Calculated properties

## beta-trisilicon tetranitride, neutral silicon-site vacancy, Si-rich limit, 28-atom supercell
DFT-PBE results
ΔEf: 11.3 eV

## YSc2N3 (space group Pmmm), neutral Y-on-Sc antisite (site 2 of 3), 24-atom cell, from the pure elements
DFT-PBEsol results
ΔEf: 0.9 eV

## K3Ca2SbO6 (space group Fddd), neutral Ca vacancy, 24-atom cell, from the pure elements
PET-OMat-S (machine-learned potential) results
ΔEf: 8.2 eV

## Zr2GeSiO8 (space group I-4), neutral Zr vacancy (site 2 of 2), 24-atom cell, from the pure elements
SevenNet-0 (machine-learned potential) results
ΔEf: 16.0 eV

## Ta4N4SeS3 (space group I4mm), neutral S vacancy (next to 4 N, 2 S, 2 Se and 5 Ta), 24-atom cell, from the pure elements
rSCAN results
remark: doubtful: it includes the strain energy of another functional's geometry
ΔEf: 1.2 eV

## Co₂NiSi₆ (space group Immm), neutral cobalt-on-nickel antisite, 36-atom cell, μi = μi(pure element)
DFT-r2SCAN results
ΔEf: 0.1 eV

## Al₃PAsSb (space group Cm), neutral oxygen interstitial, 36-atom cell, μi = μi(pure element)
DFT-PBE results
remark: doubtful: it includes the strain energy of another functional's geometry
ΔEf: -2.1 eV

## Si₅C₄Ge (space group I-4), neutral germanium-site vacancy, 40-atom cell, μi = μi(pure element)
DFT-PBEsol results
remark: doubtful: it includes the strain energy of another functional's geometry
ΔEf: 2.6 eV